DFT results

[PBEsol+DMFT] FePd2Ni5 [I4/mmm]: calculated band gap = 0.00 eV
[MACE-MPA-0 (machine-learned potential)] LaYNa2O4 [P2/m, no. 10]: volume = 15.4 Å³/atom
[r2SCAN meta-GGA] MnGaCu2Se4 [Aem2, no. 39] (remark: not the ground state; doubtful: it includes the strain energy of another functional's geometry): energy relative to the I-42m order = 5.098 meV/atom
[DFT (PBEsol)] RuLaSi2 [Cmcm, no. 63], keeping the LaFeSi2 lattice: mean distance to the nearest neighbour = 2.519 Å, mean distance from the Ru site to its 4 nearest neighbours = 2.330 Å
[DFT-LDA] AlNa2H5 [P4/mmm, no. 123]: calculated band gap = 1.49 eV
[r2SCAN meta-GGA] Sc3TaSn2 [P-3m1]: density of states within about 0.2 eV of the Fermi level = 0.891 states/eV per atom, shear modulus (Hill average) = 41.80 GPa, Young's modulus (Hill average) = 109.2 GPa, elastic constant C11 = 159.2 GPa, elastic constant C12 = 82.11 GPa, elastic constant C13 = 56.08 GPa
[PBEsol+DMFT] Pd5Pt3 [I-4m2, no. 119]: calculated band gap = 0.00 eV
[MS-PBEl] TiCsI3 [P63/mmc, no. 194], biaxially strained by -1% in the (10-10) plane: density of states within about 0.2 eV of the Fermi level = 0.671 states/eV per atom, spin polarisation near the Fermi level = 99.99 %, largest spin moment on one atom = 1.548 μB
[WC] Ni4AuRuSi6 [Pmm2, no. 25]: volume = 12.5 Å³/atom
[OFR2] NbMoGa6 [P4/mmm], on the lattice of NbMoAl6: density of states within about 0.2 eV of the Fermi level = 0.250 states/eV per atom, spin polarisation near the Fermi level = 55.03 %, largest spin moment on one atom = 0.714 μB
[r2SCAN+rVV10] PdHf [P4/nmm, no. 129], biaxially strained by +3% in the (110) plane: density of states within about 0.2 eV of the Fermi level = 0.865 states/eV per atom, mean Fermi velocity = 2.346 10⁵ m/s
[DFT (PBEsol)] Bi2ZnHf6 [P-62m, no. 189]: formation energy = -0.23 eV/atom
[DFT (PBEsol)] In2Al6AsPSb6 [Cm], -1.5% biaxial strain in the (001) plane: energy relative to the unstrained cell = 4.692 meV/atom, mean in-plane stress, positive in tension = -1.779 GPa
[MACE-MPA-0 (machine-learned potential)] TlAg2O4 [I41/a, no. 88]: formation energy = -0.41 eV/atom
[MS2] AlRuSr2S6 [Fm-3m, no. 225]: density of states within about 0.2 eV of the Fermi level = 0.963 states/eV per atom
[HSE06 hybrid DFT] ZnBeSeTe [Pmm2, no. 25], biaxially strained by -3% in the (010) plane: calculated smallest direct gap = 1.919 eV
[RPA@r2SCAN] TlInH6 [Fm-3m, no. 225]: formation energy = 0.60 eV/atom
[HSE06 hybrid DFT] Ti6TaAl5 [Cmmm]: formation energy = -0.36 eV/atom
[r2SCAN meta-GGA] IrCs4S4 [C2/m, no. 12] (remark: not the ground state): volume = 36.0 Å³/atom
[HSE06 hybrid DFT] Sr2Cu2O5 [Pbam], -3% uniaxial strain along [001], other dimensions held (remark: doubtful): calculated band gap = 0.82 eV
[DFT-LDA] Ga4V [Im-3m, no. 229]: density of states within about 0.4 eV of the Fermi level = 0.825 states/eV per atom, spin polarisation near the Fermi level = -8.31 %, largest spin moment on one atom = 0.251 μB
[DFT (PBEsol)] PtGe2SeTe2 [Imm2, no. 44]: density of states within about 0.2 eV of the Fermi level = 0.372 states/eV per atom
[DFT (PBEsol)] ullmannite-type BiIrSe, uniaxial strain ∥ [111]: +0.8%: hole mass (harmonic mean over directions) = 0.338 m_e, energy relative to the unstrained cell = 0.664 meV/atom, uniaxial stress, positive in tension = 1.312 GPa
[r2SCAN+rVV10] Ge3Si5 [Fmm2]: calculated smallest direct gap = 0.820 eV
[MACE-MPA-0 (machine-learned potential)] Cs4MoS4 [P-43m]: shear modulus (Hill average) = 8.11 GPa, Young's modulus (Hill average) = 20.10 GPa, elastic constant C11 = 23.61 GPa, elastic constant C12 = 7.49 GPa, elastic constant C44 = 8.14 GPa, Poisson's ratio (Hill average) = 0.240
[HLE16] NbCuO3 [P21/c, no. 14], biaxially strained by -2% in the (001) plane: onset of strong absorption (10 per μm) = 1.590 eV, reflectance at 589 nm = 32.05 %, refractive index at 589 nm = 3.059, extinction coefficient at 589 nm = 1.238, refractive index at 193 nm = 1.435, extinction coefficient at 193 nm = 1.332
[HSE06 hybrid DFT] Co2Cu5Ni5 [C2/m], +0.75% biaxial strain in the (001) plane: spin polarisation near the Fermi level = -17.13 %, largest spin moment on one atom = 2.224 μB
[r2SCAN meta-GGA] NbZr2Sb [P4/mmm, no. 123]: lattice constant a = 3.669 Å, lattice constant c = 6.279 Å, density = 7.801 g/cm³, mean distance to the nearest neighbour = 3.028 Å
[DFT (PBEsol)] CuAgSrBaO4 [Pmmm, no. 47], +2.4% shear deformation between [100] and [001]: density of states within about 0.2 eV of the Fermi level = 0.176 states/eV per atom, energy relative to the unstrained cell = 1.095 meV/atom, shear stress = 0.998 GPa
[DFT (PBEsol)] Mg2Ni3Y3N2 [R-3m, no. 166]: formation energy = -0.40 eV/atom
[Stillinger-Weber (force field)] Cd5SSeTe3 [Cm, no. 8], biaxially strained by +3% in the (001) plane: volume = 31.7 Å³/atom
[DFT-LDA] Mo2Ir2Si3Ge [P4mm, no. 99]: volume = 13.4 Å³/atom